Calculated properties

| formula | case | theory | remark | Cl-Al bond distance [angstrom] | height along the surface normal, measured from the adsorbate-free slab's topmost heavy atom [angstrom] |
|---|---|---|---|---|---|
| amorphous Si3N4 with 4.3 F and 4.3 NH per nm² | Cl atom (bonded to Al; one of 3 alike) of intact adsorbed AlCl3, coverage 0.86 per nm² | r2SCAN+rVV10 | one small patch, and a learned potential made the glass; the surface is metastable, as it has a lower form | 2.14 | 1.1 |